Formula; Theory; Remark; Result
cubic ZnS(110)/rhombohedral KTbS2(10-14) heterojunction, lattice match 2; r2SCAN+rVV10 with HSE06 band edges; 4f levels left out; "barrier height for holes going from ZnS to KTbS2 -0.432 eV; barrier height for electrons going from KTbS2 to ZnS -0.168 eV"
orthorhombic Cu2ZnSiS4(010)/trigonal Ge2Sb2Te5(0001) heterojunction; r2SCAN+rVV10 with HSE06 band edges; -; "barrier height for holes going from Cu2ZnSiS4 to Ge2Sb2Te5 -1.07 eV; barrier height for electrons going from Ge2Sb2Te5 to Cu2ZnSiS4 1.29 eV"